DFT results

| Formula | Space group | Theory | Remark | Highest phonon wavenumber at q = 0 (without LO–TO splitting) [cm⁻¹] |
|---|---|---|---|---|
| Na2ThAg2Se4 | C2/m, #12 | SevenNet-0 (machine-learned potential) | without LO-TO splitting | 168 |
| Hf5Pd3 | P4/mmm, #123 | PBEsol | without LO-TO splitting | 163 |
| Fe4Co3Pd | I4/mmm, #139 | r2SCAN | doubtful: it relaxed to a cell whose proportions differ from the given one's by over 8%; without LO-TO splitting | 283 |
| CrAsTe | Pca21 | PET-OMat-S (machine-learned potential) | without LO-TO splitting | 242 |